[PBEsol] CuInP2S6-type monolayer of CuBiP2Se6 in its polar form, the polar form is taken with its dipole pointing up, in an applied vertical field D/ε0, positive upward, atoms held fixed, steps are vacuum above minus below, without the applied field's own drop (remark: not checked against measurements): electrostatic potential step at 2 V/nm = 1453.5 mV